At the DFT-r2SCAN level, VFe3Co2 (C2/m, no. 12) shows a V 3d electron count per atom (filled states) of 4.0, a vanadium 3d band centre (filled states only, Fermi level at zero) of -2.47 eV, a Fe 3d electron count per atom (filled states) of 6.7, an iron 3d band centre (filled states only, Fermi level at zero) of -2.84 eV, a Co 3d electron count per atom (filled states) of 7.7 and a cobalt 3d band centre (filled states only, Fermi level at zero) of -3.00 eV.
According to DFT-r2SCAN, Sr3Au2In9 (Immm, no. 71) has an Au 5d electron count per atom (filled states) of 9.7, a gold 5d band centre (filled states only, Fermi level at zero) of -4.75 eV, an In 5s electron count per atom (filled states) of 1.2, an indium 5s band centre (filled states only, Fermi level at zero) of -5.74 eV, an In 5p electron count per atom (filled states) of 2.3 and an indium 5p band centre (filled states only, Fermi level at zero) of -2.86 eV.
According to DFT-r2SCAN, AgTe2F9 (P-1, no. 2) has an Ag 4d electron count per atom (filled states) of 10, a silver 4d band centre (filled states only, valence band top at zero) of -0.25 eV, a Te 5s electron count per atom (filled states) of 1.6, a tellurium 5s band centre (filled states only, valence band top at zero) of -8.39 eV, a Te 5p electron count per atom (filled states) of 1.5 and a tellurium 5p band centre (filled states only, valence band top at zero) of -5.41 eV.
At the DFT-r2SCAN level, TbMgNi (Cmcm) shows a Tb 5d electron count per atom (filled states) of 2.5, a terbium 5d band centre (filled states only, Fermi level at zero) of -2.04 eV, a Ni 3d electron count per atom (filled states) of 8.9 and a nickel 3d band centre (filled states only, Fermi level at zero) of -1.86 eV.
At the DFT-r2SCAN level, lutetium oxyselenide (P-3m1, no. 164) shows a Se 4p electron count per atom (filled states) of 4.7 and a selenium 4p band centre (filled states only, valence band top at zero) of -2.17 eV.
At the DFT-r2SCAN level, ordered ZnGa0.5Al2.5 (Cmcm, no. 63) shows an Al 3p electron count per atom (filled states) of 2.2 and an aluminum 3p band centre (filled states only, Fermi level at zero) of -4.29 eV.
According to r2SCAN+U+rVV10, Cs4Mn3SnBr12 (Im-3m, no. 229) has a Sn 5p electron count per atom (filled states) of 1.5, a Br 4p electron count per atom (filled states) of 5.6 and a bromine 4p band centre (filled states only, valence band top at zero) of -2.34 eV.
At the DFT-r2SCAN level, Sr3MgGa (Cmcm, no. 63) shows a Ga 4s electron count per atom (filled states) of 1.7, a gallium 4s band centre (filled states only, Fermi level at zero) of -5.50 eV, a Ga 4p electron count per atom (filled states) of 3.5 and a gallium 4p band centre (filled states only, Fermi level at zero) of -0.92 eV.